First-principles data

the SrCaNiZn(11-20) surface (R3m) (4.2 Å film) was studied in HSE, where its electronic DOS in a window of about ±0.2 eV centered on the Fermi energy equals 0.367 states/eV per atom.

Within r²SCAN, Cd at the Zn position (Cd_Zn) (site 1 of 2) in MgTiRh4Zn2 (P4/mmm) (1 in 8) is found to have an electronic DOS in a window of about ±0.4 eV centered on the Fermi energy of 0.397 states/eV per atom.